Calculated properties

According to r2SCAN, Ir$_{5}$Mo$_{3}$ (Amm2) has a density of states at the Fermi level of 0.62 per eV per atom.